Computed values

According to HSE, TiNb4 (space group C2/m) (-1.6% uniaxial strain along [100]) has a computed VBM–CBM gap of 0.00 eV.

At the HSE level, Zr2PbP (space group P63/mmc) (-1.5% equibiaxial strain in (10-10)) shows a computed VBM–CBM gap of 0.00 eV.

At the HSE level, GaB4AsSb4 (space group Cm) (-3.6% equibiaxial strain in (001)) shows a computed VBM–CBM gap of 0.00 eV.

At the GGA-PBEsol level, AgCo2GaTe4 (space group I-42m) (remark: not the ground state; doubtful) shows a computed VBM–CBM gap of 0.00 eV.